Computed values

Crystal  Theory  Mo-N bond length in the transition state (breaking bond) [Å]  ν‡ (magnitude of the imaginary frequency, fixed slab) [cm-1]  Bader charge on the adsorbate in the transition state (net) [e]  ZPE difference between transition state and initial state [eV]
*Mo(NH2)F3 → *MoF3 + *NH2 on β-Mo2N(001) (Mo/N-terminated)  rev-vdW-DF2  3.16  148  -1.14  -0.05